According to HSEsol, a film, in (10-10) orientation, of ordered Ba0.5Sr0.5 (approximately 11 Å thick, with Cs on the outermost Ba sites) has a computed energy gap of 0.00 eV.
According to HSE, Al3Ni5 [Pbam] has a computed energy gap of 0.00 eV.
At the HSE level, ZnTl2F4(001) surface [I4/mmm] (20.7-Å-thick slab) shows a computed energy gap of 5.00 eV.
According to r2SCAN+SOC, Au2Pd(10-11) surface [R-3m] (3.7-Å-thick slab) has a computed energy gap of 0.00 eV.